1. V_O–NH complex near the o-Hf$_{0.5}$Zr$_{0.5}$O$_2$(100)/a-Al$_2$O$_3$ interface, 0.0 Å into the a-Al$_2$O$_3$ from interface 1: r2SCAN (remark: one site in one model; not checked against measurements) binding energy with respect to a gas-phase NH radical, positive when bound, with charge q = 0 before and after 6.71 eV, binding energy (positive if bound) relative to a free NH radical (Fermi level at the CBM of orthorhombic Hf0.5Zr0.5O2) 6.71 eV
2. elementary step N$_2$H$_4$* → NH$_2$NH* + H* on (CH$_3$)$_3$CN-covered Mo(110) with 2.9 preadsorbed (CH$_3$)$_3$CN per nm², 1.75 nm² surface supercell: rev-vdW-DF2 (remark: this method missed its lab check on clean surfaces' barriers; the clean surface's cell may differ in width) ΔΔE_TS (covered − clean, each vs. gas phase) 0.52 eV
3. Pbcn GeO$_2$ (001) slab model (α-PbO$_2$ prototype, 6 cation layers, no substrate), orientation given in the axes of a 4.3 × 5.3 × 4.8 Å cell, both faces clean: LDA on r2SCAN+rVV10 geometries (remark: not checked against measurements) E$_{surf}$ (mean of both faces) 1.6 J/m^2
4. reactant complex of the gas-phase protolysis MoH2(EtCp)2 + HI → MoH(EtCp)2I + H2, spin multiplicity 1: ωB97X-D3(BJ) r_Mo–H (bond cleaved in the reaction) 1.68 Å, Mo-H MBO (bond broken on reaction) 0.79, r_H–I (bond cleaved in the reaction) 1.67 Å, H-I MBO (bond broken on reaction) 0.83, Mo-I bond distance (bond that forms during the reaction) 4.21 Å, Mayer bond order for the molybdenum–iodine bond established in the course of the reaction 0.06
5. cleavage of hydrogen from surface-bound CH$_3$CC, with CH$_2$CC and H both staying adsorbed, on NiAl(100) terminated by aluminum: RPBE//rev-vdW-DF2 barrier height from the adsorbed reactant to the transition state 1.33 eV
6. adsorbed cyclo[CCCHCHCH] on the Al-terminated Ni$_2$Al$_3$(10$\bar{1}$1) surface: r2SCAN+rVV10//rev-vdW-DF2 (remark: the same calculation in rev-vdW-DF2 missed its lab check) formation energy (reference species: CH$_4$(g), H$_2$(g)) 5.46 eV
7. Au/Nb(110), single adatom at a close-packed step: r2SCAN+rVV10 (remark: this method missed its lab check on metal adatoms; the program warned about an electronic state; the slab's magnetism may be an artefact) atomic adsorption energy at the ascending step edge, relative to the free atom (negative if bound) -4.885 eV
8. transition state of the gas-phase silylation Co(acac)2 + Si2H6 → Co(SiH3)(acac) + SiH3OC(CH3)(CHC(CH3)(O)), quartet path; acac: acetylacetonate: ωB97X-D3(BJ) length of the breaking Co–O bond 2.05 Å, Mayer bond index of the breaking Co···O bond 0.57, length of the Si-Si bond being cleaved 2.68 Å, Mayer bond index of the cleaving Si–Si bond 0.53, r_Co–Si (forming bond) 2.45 Å, Mayer bond index for the forming Co-Si bond 0.59